Simulation summary

PBEsol+U predicts that MgRhF6 in R-3 (remark: without LO-TO splitting) has a highest-frequency Γ mode without LO–TO splitting of 622 cm-1.

HSE06 with spin–orbit coupling gives electrons in BaSrCaSeO6 in F-43m a Seebeck coefficient α for a doping density of 1e+18/cm³ at 600 K of -498 μV/K, a Seebeck coefficient α for a doping density of 1e+19/cm³ at 600 K of -302 μV/K, a Seebeck coefficient α for a doping density of 1e+20/cm³ at 600 K of -130 μV/K and a Seebeck coefficient α for a doping density of 1e+21/cm³ at 600 K of -76 μV/K.